Computed values

Calculations on Ta2BP (No. 194) with OFR2 yield a DOS near EF (about ±0.2 eV) of 0.217 states/eV per atom.

With r2SCAN, we obtain for CaMg4Ge3 (No. 123) a DOS near EF (about ±0.2 eV) of 0.155 states/eV per atom, a G_Hill of 35.57 GPa, a Hill Young's modulus EH of 87.94 GPa, a c11 of 114.2 GPa, a c12 of 18.30 GPa and a c13 of 29.35 GPa.